Simulation summary

PET-OMat-S (machine-learned potential) predicts that ordered Ba1.5Sr0.5GeO3 (P-3m1) (under biaxial strain of +2% in the (10-10) plane) has a strain energy Es of 3.367 meV per atom and an average in-plane stress (tensile positive) of 1.682 GPa.

PBEsol gives Na2ThF6 (Immm) an incompressibility of 45 GPa.

r2SCAN gives Y6N5F (C2/m) a volume of 14.7 Å³ per atom.

r2SCAN gives Ta10Si6C (P-31m) a volume of 15.1 Å³ per atom.